DFT results

Formula	Case	Functional	Remark	Quadrupole coupling C_Q of ¹⁷O [MHz]
amorphous InGaZnO4 quenched at 270 K/ps	O atom (bonded to 2 Ga and 1 Zn; 3.70 Å from the defect) at interstitial H (charge -1; as H on metal; nearest metals Zn at 1.7 Å, In at 2.0 Å, Zn at 2.1 Å, Ga at 2.7 Å and Ga at 3.4 Å)	LAK on r2SCAN geometries	such values missed their lab check; a learned potential made the glass; usually not the lowest form at this charge	5.78